Co₂ZnSi (space group P4/mmm) was studied in PBEsol, where its computed energy band gap equals 0.00 eV.

Ba₆SnGeO₂ (space group Pmma) ((2+2) SL) was studied in PBEsol, where its computed energy band gap equals 0.00 eV.